DFT results

Within WC, δ′-NbN in P63/mmc, hexagonal is found to have a density of states within about 0.2 eV of the Fermi level of 0.206 states/eV per atom and a mean Fermi velocity of 4.545 10⁵ m/s.

Within DFT-PBE, orthorhombic ordered Hf0.5Ti0.5O2 in Pmn21, orthorhombic is found to have a volume of 19.0 Å³ per atom.

orthorhombic In3PAsSb in Imm2, orthorhombic was studied in DFT-HSE06, where its calculated band gap equals 0.44 eV.

Within DFT-HSE06, the neutral V_{Se} defect in a sheet of WSeTe (supercell of 36 atoms) is found to have an electron affinity of 3.58 eV.

In the lab, SnO (P4/nmm) shows an electron affinity of 3.8 eV (printed film about 4 nm thick, UPS). A freestanding sheet of romarchite (SnO) (N = 3 layers) was studied in rev-vdW-DF2, where its electron affinity equals 3.82 eV.

The (110) facet of cubic PdAsSe in P213, cubic (4.3 Å thick film) was studied in DFT-PBEsol, where its work function equals 4.86 eV.

Within DFT (LDA), the (11-20) facet of trigonal Al2InBP4 in P3m1, trigonal (7.5 Å thick film) is found to have an electron affinity of 4.13 eV.

Within DFT-PBEsol, orthorhombic ordered W0.5Mo0.5N in Pmm2, orthorhombic is found to have a density of states within about 0.2 eV of the Fermi level of 0.517 states/eV per atom.